Calculated properties

- reaction Al(N(CH3)2)2(acac)* → Al(N(CH3)2)2* + acac* on Al/Cu-terminated η2-CuAl(001) (axes b < c < a), acac: acetylacetonate: r2SCAN+rVV10//rev-vdW-DF2 (remark: this method puts whole depositions too far uphill) reaction energy with each species adsorbed separately 0.17 eV
- CH₃NH₂* → CH₃* + NH₂* on the Mo/Si-terminated tetragonal MoSi₂(110) surface: rev-vdW-DF2 (remark: not checked against measurements) reaction energy with each species adsorbed separately -0.15 eV
- Ge(110) with every top Ge atom bearing a single H, etch step (*Ge)(*GeH)GeCl2 + Cl2(g) → (*GeH)GeCl3 + *GeCl (Cl2 breaking the Ge-Ge back bond; once the site has reacted with 1 HCl), in-plane supercell area: 1.36 nm2: r2SCAN+rVV10 (remark: not checked against measurements) E(product) − E(separated reactants) -3.54 eV
- SiHCH₃* → SiCH₃* + H* on the Si/Ti-terminated C54-TiSi₂(131) surface (lattice parameters a < b < c): optB88-vdW//rev-vdW-DF2 (remark: not checked against measurements) reaction energy with each species adsorbed separately 0.09 eV
- H transfer to the surface (Si₂H₆* → SiH₃SiH₂* + H*) on the Si-terminated Mo₃Si(110) slab with a preadsorbed I layer of 5.9 atoms nm⁻², periodic surface cell of 1.35 square nanometres: rev-vdW-DF2 (remark: not checked against measurements; it may split as it lands) reaction energy with each species adsorbed separately 0.11 eV
- the reaction CH3OH* → CH2OH* + H* on Ru(10-15) precovered with 2.4 Me-amd per nm², 1.69 nm² cell, Me-amd: N,N'-dimethylacetamidinate: optB88-vdW//rev-vdW-DF2 (remark: not checked against measurements) reaction energy with each species adsorbed separately -0.10 eV
- the reaction Al(CH3CH(CH2)CH3)2F* → Al(CH3CH(CH2)CH3)2* + F* on Al-terminated Ni2Al3(10-11): RPBE//rev-vdW-DF2 (remark: this method puts whole depositions too far uphill) reaction energy with each species adsorbed separately 0.14 eV
- the reaction HfNBr3* → HfBr3* + N* on Hf/N-terminated HfN(100): RPBE//rev-vdW-DF2 (remark: this method puts whole depositions too far uphill) reaction energy with each species adsorbed separately 2.80 eV
- surface reaction N₂O_ads → N₂_ads + O_ads on Mo(110) with 10.7 × 10¹⁴ cm⁻² of preadsorbed CO, periodic surface cell of 1.12 square nanometres: RPBE//rev-vdW-DF2 (remark: not checked against measurements; an adsorbed state may be short-lived; the layer rearranges into a higher form than its reference, and a lower one may exist) reaction energy with each species adsorbed separately -2.43 eV
- fragmentation of surface-bound Al(CH₃CH(CH₂)CH₃)(acac) into Al(CH₃CH(CH₂)CH₃) and acetylacetonate adsorbates on RuAl(110) terminated by aluminum and ruthenium, acac: acetylacetonate: optB88-vdW//rev-vdW-DF2 (remark: this method puts whole depositions too far uphill) reaction energy with each species adsorbed separately 0.60 eV
- dissociation of adsorbed Ta(CH₃)₂(NH) to adsorbed Ta(CH₃)₂ and NH on N-terminated ε-TaN(101̄1): optB88-vdW//rev-vdW-DF2 (remark: this method puts whole depositions too far uphill) reaction energy with each species adsorbed separately 0.51 eV
- the reaction SiH3N(CH3)2* → N(CH3)2* + SiH3* on Ru/Si-terminated CsCl-type RuSi(110) precovered with 14.4 Si per nm², 0.97 nm² cell: RPBE//rev-vdW-DF2 (remark: not checked against measurements; the surface itself rearranges) reaction energy with each species adsorbed separately -0.80 eV
- dissociation of adsorbed cyclo[CH(SiH₃)CHCHCHCH] into adsorbed cyclo[CH(SiH₂)CHCHCHCH] and adsorbed H on the Si-terminated ZrSi₂(021) slab (axis convention c < a < b): optB88-vdW//rev-vdW-DF2 (remark: not checked against measurements) reaction energy with each species adsorbed separately -0.66 eV
- low-cristobalite SiO₂(101) carrying 4.9 single (Q³) SiOH groups per 100 Å², reaction O-Al(iBu)2* + H → O-Al(iBu)* + isobutane (ligand's removal by a hydrogen atom; following O-H* + Al(iBu)3 → O-Al(iBu)2* + isobutane; the grafted Al is bonded to one O and one OH of the surface), computational cell spanning 1.63 nm^2: RPBE//r2SCAN+rVV10 (remark: not checked against measurements) net energy change from isolated reactants to isolated products -1.58 eV, reaction energy ΔE_r before product desorption, referenced to the separated reactants -1.39 eV, E_des of the gas-phase product -0.19 eV
- OH* → H* + O* on Si/Ti-terminated Ti₅Si₃(0001): r2SCAN+rVV10//rev-vdW-DF2 (remark: not checked against measurements; run without spin, with rev-vdW-DF2's change with spin added; the program warned about an electronic state; an adsorbed atom has sunk below the surface) reaction energy with each species adsorbed separately -2.52 eV
- porous carbon-doped oxide (SiCOH) with a methyl-to-silicon ratio of 2:3 (Si₂₇C₁₈O₄₅H₅₄ supercell), reaction Si-CH3 + CH3OH → Si-OCH3 + CH4 of one molecule with one Si-CH3 bond, minimum from a search over such bonds: r2SCAN on r2SCAN+rVV10 geometries (remark: the same calculation in r2SCAN+rVV10 missed its lab check on reaction energies; the glass is a bond-switching model) reaction energy ΔE (from the isolated molecule and bare glass, byproduct released as gas, negative if favorable) -1.23 eV
- Al(CH₃)₂Cl₂* + Cu* → Al(CH₃)Cl₂* + Cu(CH₃)* on θ-CuAl₂(101) with mixed Al/Cu termination: r2SCAN+rVV10//rev-vdW-DF2 (remark: this method puts whole depositions too far uphill) reaction energy with each species adsorbed separately -0.32 eV
- the reaction CNC(CH3)NC* → CNC(CH2)NC* + H* on Ni(111): RPBE//rev-vdW-DF2 (remark: not checked against measurements) reaction energy with each species adsorbed separately 0.76 eV
- the reaction SiH2I2* → SiH2I* + I* on Ni-terminated δ-Ni2Si(100) (axes b < a < c) precovered with 22.9 Ni per nm², 1.05 nm² cell: optB88-vdW//rev-vdW-DF2 (remark: not checked against measurements; it may split as it lands; an adsorbed state may be short-lived) reaction energy with each species adsorbed separately -2.40 eV
- the reaction Al(CH3CH(CH2)CH3)3* + Ni(tmeda)Cl2* → Al(CH3CH(CH2)CH3)3Cl* + Ni(tmeda)Cl* on Al-terminated NiAl(100), tmeda: tetramethylethylenediamine: RPBE//rev-vdW-DF2 (remark: this method puts whole depositions too far uphill) reaction energy with each species adsorbed separately -0.34 eV
- amorphous Ga2O3, reaction Ga-O + HCl → Ga-Cl + H-O of one molecule with one Ga-O bond, lowest found in a search over such bonds: PBE0-D3(BJ) on r2SCAN+rVV10 geometries (remark: the same calculation in r2SCAN+rVV10 missed its lab check on reaction energies; a learned potential made the glass; the search is unsure in glasses with a metal; the attacked bond doesn't fully break) net reaction energy E_rxn (reference: molecule in vacuum and empty glass matrix, negative values favorable) -1.65 eV
- a-AlN, reaction Al-N + CH3OH → Al-OCH3 + H-N of one molecule with one Al-N bond, one bond chosen as representative, 1.87 Å long, coordination 4 N at the attacked Al and 3 Al at the leaving N, angles to the bond at that N 110° and 114°: r2SCAN on r2SCAN+rVV10 geometries (remark: the same calculation in r2SCAN+rVV10 missed its lab check on reaction energies; a learned potential made the glass; other bonds change too; the search is unsure in glasses with a metal; the molecule splits at another bond first; the attacked bond doesn't fully break) net reaction energy E_rxn (reference: molecule in vacuum and empty glass matrix, negative values favorable) 4.55 eV
- unpassivated β-Si₃N₄ (0001) surface, etch step *Si + *NH2 + HBr(g) → *Si-Br + NH3(g) (HBr turning NH2 into NH3; once the site has reacted with 2 HBr), lateral cell size: 1.50 nm²: HSE06-D3(BJ)//r2SCAN+rVV10 (remark: not checked against measurements; a ligand bridges two atoms, which the equation doesn't show; the surface is metastable, as it has a lower form) net energy change from isolated reactants to isolated products -0.26 eV
- a-WO₃, reaction W-O + NH3 → W-NH2 + H-O of one molecule with one W-O bond, one bond selected for low E_product, r = 1.83 Å, θ(W–O–W) = 112°, nearest neighbors of attacked W: 6 O, of leaving O: 2 W: r2SCAN+rVV10 (remark: this method missed its lab check on reaction energies; a learned potential made the glass; other bonds change too; its cells are open ones, with large voids; the search is unsure in glasses with a metal; the attacked bond doesn't fully break) net reaction energy E_rxn (reference: molecule in vacuum and empty glass matrix, negative values favorable) -0.70 eV
- the reaction RhO(Cp)* → RhO* + (Cp)* on Rh(100): r2SCAN+rVV10//rev-vdW-DF2 (remark: this method puts whole depositions too far uphill; a bond is so stretched that an adsorbate may be little more than its pieces) reaction energy with each species adsorbed separately -0.33 eV
- Si(110), with one H on each top Si atom, etch step (*Si)(*SiH)Si(OH)2 + OH(g) → (*SiH)Si(OH)3 + *Si• (OH• breaking the Si-Si back bond; once the site has reacted with 1 H2O), 1.25 nm² cell: r2SCAN+rVV10 (remark: not checked against measurements) E(product) − E(separated reactants) -3.53 eV
- the reaction CH3CCCHCCHCH* → CHCHCCHC* + CH3C* on Co/Si-terminated CoSi2(110): RPBE//rev-vdW-DF2 (remark: not checked against measurements) reaction energy with each species adsorbed separately 0.12 eV
- reaction of adsorbed Pt(cod) with adsorbed O to give adsorbed Pt(cyclo[CH₂CH₂CHCHCH₂CHCHCH]) and adsorbed OH on Pt(111), cod: 1,5-cyclooctadiene: RPBE//rev-vdW-DF2 (remark: this method puts whole depositions too far uphill) reaction energy with each species adsorbed separately 0.76 eV
- dissociation of adsorbed H₂ into 2 H adatoms on Ir(111) with CO preadsorbed at 7.8 nm⁻², periodic surface cell of 1.03 square nanometres: rev-vdW-DF2 (remark: not checked against measurements) reaction energy with each species adsorbed separately -0.71 eV
- bare GaP(110), etch step *PH + HBr(g) → Br (on 1 Ga) + *PH-H (HBr splitting its H-Br bond; once the site has reacted with 1 HBr), 1.25 nm² cell: r2SCAN+rVV10 (remark: not checked against measurements) E(product) − E(separated reactants) -0.70 eV
- otherwise H-covered diamond(001)-2×1, reaction NH2* → NH* + H* (decomposition of an adsorbed fragment; the group's H moves to a surface C atom that is bonded to its site) at the two atoms of one dimer (C-NH2 and bare C), 1.01 nm² simulation cell: r2SCAN+rVV10 (remark: not checked against measurements) Δ_rE -0.31 eV
- amorphous Si2N2O with 1.7 NH2, 3.4 OH and 3.4 NH per nm², etch step (*NH)2(*O)Si(OH) + HF(g) + NH3(g) → (*NH)2(*O)SiF + H2O(g) + NH3(g) (HF replacing OH, with NH3 as the proton's relay), at the Si that starts bonded to O at 1.62, O at 1.66, N at 1.70 and N at 1.73 Å, whose 1.62 Å bond breaks, 1.18 nm² cell: RPBE//r2SCAN+rVV10 (remark: not checked against measurements; its edge-sharing tetrahedra may be unusually reactive; one patch of a glass that a learned potential made; one site of one small amorphous model; the surface is metastable, as it has a lower form) net energy change from isolated reactants to isolated products -0.38 eV, reaction energy before product desorption (relative to isolated reactants) -0.38 eV, desorption energy E_des of both gas-phase products 0.01 eV